Computed values

At the r²SCAN level, fluorite CoSi2 Σ11 (113)[1-10] STGB containing Mn substituted for Si (1.07 solute atoms/nm²) (remark: not checked against measurements) shows a segregation energy from the same sort of site in bulk CoSi2 (negative if bound) (most stable site) of -0.69 eV.